Within r2SCAN meta-GGA, trigonal CsLiMg₃(BF₄)₈ in P3̄ is found to have a volume of 15.7 Å³ per atom.
rhombohedral magnesium dodecahydro-closo-dodecaborate (MgB₁₂H₁₂) in R3 was studied in r2SCAN meta-GGA, where its bulk modulus equals 22 GPa.
The (2-1-13) surface of Li3BiZn2O6 in P3112 was studied in r2SCAN+rVV10 (remark: may be polar), where its surface energy equals 1.11 J/m².
Within r2SCAN+rVV10, triclinic KHTe₂O₆F₂ in P1 is found to have a bulk modulus of 27 GPa.
Within r2SCAN+rVV10, rhombohedral Yb₆Mg₂Sb₂Te₅ in R3̄m is found to have a volume of 29.4 Å³ per atom.
Within DFT (PBEsol), tetragonal Y₄Pt₂BrCl in P4/mmm is found to have an energy of formation of -1.11 eV per atom.
Within r2SCAN meta-GGA, rhombohedral Ag₇Nb₈O₂₄ in R3 is found to have a density of 5.88 g/cm³, an energy above competing phases of 34 meV/atom, a cohesive energy of 5.69 eV/atom and a states at Fermi level of 0.40 per eV per atom.
Within r2SCAN+U, MgNiPt3O8 in R-3m is found to have a bulk modulus of 101 GPa.
Within r2SCAN+rVV10, CuZnAlTe3 in Cm is found to have a net moment of 0.00 μB per atom.
Within r2SCAN+U, monoclinic FeInV₂O₈ in C2/m is found to have an energy of formation of -2.11 eV per atom.
triclinic KCu₁₅InGa₈Al₇Te₃₂ in P1 was studied in HSEsol, where its theoretical band gap equals 1.21 eV.
rhombohedral Zn₂Fe₃RhO₈ in R3̄m (gap: HSE06, wavelength: 589, thickness: 500) was studied in r2SCAN+U with independent particles and HSE06's gap, where its spread of the onset of absorption between polarisations equals 0.10 eV, its absorption coefficient at 589 nm equals 0.00 per μm, its limiting solar efficiency of a film 500 nm thick equals 11.6 % and its electronic permittivity by independent particles equals 5.04.